Simulation summary

When F on O's site in amorphous InGaZnO4 of low density (5.53 g/cm³) (at an O site originally bonded to Ga at 1.86 Å, Zn at 1.94 Å, In at 2.32 Å, In at 2.40 Å) is calculated with DD-PBE0 (remark: a learned potential made the glass; not checked against measurements; one site in one model), the Fermi level, counted upwards from the conduction band minimum, at which the ion takes two electrons and parts into a neutral O vacancy and a distant ion (charge +1) is -0.02 eV.